r²SCAN predicts that interstitial hydrogen paired with off-centre substitutional oxygen on the iridium site in cubic Ir (space group Fm$\bar{3}$m, no. 225) (supercell of 108 sites, d(H–O) = 2.06 Å, no host neighbors in common, CN(H–Ir) = 3, CN(O–Ir) = 3) has a distance of the oxygen atom from its nominal lattice position of 1.16 Å.